Simulation summary

Formula  Symmetry  Case  Method  Remark  Result
Cs2PtC2  P-3m1, no. 164  copper on the platinum site (Cu_Pt), 1 out of 6  LAK  doubtful  net μ_spin per cell 0.996 μ_B
rhombohedral LaAlO3  R-3c  Zr substituting for La, 1 in 8  GGA-PBEsol  -  net μ_spin per cell 1 μ_B; largest local spin magnetic moment μ_spin 0.329 μ_B
Sc5InAlN7  Cm, no. 8  neutral scandium-site vacancy (V_Sc) (site 4 of 5), 28-atom host supercell  r²SCAN  doubtful: the moment doesn't fit the electron count, so bands are partly filled on this k-mesh  net μ_spin per cell 2.162 μ_B; largest local spin magnetic moment μ_spin 0.318 μ_B
α-ZnCl2  -  gold on the zinc site (Au_Zn), 1 out of 10  GGA-PBE  -  net μ_spin per cell 1 μ_B; largest local spin magnetic moment μ_spin 0.365 μ_B
Ag5O6I  R-3c, no. 167  copper on the silver site (Cu_Ag) (9-fold site), 1 out of 10  GGA-PBEsol  doubtful  net μ_spin per cell 0.123 μ_B; largest local spin magnetic moment μ_spin 0.076 μ_B
HfSeS  Cm, no. 8  antimony on the selenium site (Sb_Se) (site 1 of 2), Sb doping level: 11.1%  PBE+D3(BJ)  doubtful  net μ_spin per cell 0.481 μ_B; largest local spin magnetic moment μ_spin 0.088 μ_B
Fe2Se3O9  P6_3/m, no. 176  neutral iron-site vacancy (V_Fe), 28-atom host supercell  GGA-PBEsol  not the ground state  net μ_spin per cell 6 μ_B; largest local spin magnetic moment μ_spin 1.901 μ_B
α-Li₃BN₂  -  substitutional Zn impurity at the B site, on 1 of 4 sublattice sites  GGA-PBEsol  doubtful: the moment doesn't fit the electron count, so bands are partly filled on this k-mesh  net μ_spin per cell 0.875 μ_B; largest local spin magnetic moment μ_spin 0.219 μ_B
InAlN2  I-42d, no. 122  lead on the indium site (Pb_In), biaxially strained by +1.2% in the ordered crystal's own (001) plane, 1 out of 8  HSE  doubtful  net μ_spin per cell 0.500 μ_B; largest local spin magnetic moment μ_spin 0.080 μ_B
CdZn3S4  P3m1  Bi substituting for S (site 4 of 8), 4.17% Bi  GGA-PBEsol  doubtful: the moment doesn't fit the electron count, so bands are partly filled on this k-mesh  net μ_spin per cell 0.750 μ_B; largest local spin magnetic moment μ_spin 0.207 μ_B
Ba2TiPbO6  P4mm, no. 99  neutral barium-site vacancy (V_Ba), 30-atom host supercell  r²SCAN  doubtful  net μ_spin per cell 0.000 μ_B
InGa5As6  P3m1, no. 156  germanium on the gallium site (Ge_Ga) (site 2 of 5), 1 out of 20  GGA-PBE  doubtful  net μ_spin per cell 0.333 μ_B; largest local spin magnetic moment μ_spin 0.033 μ_B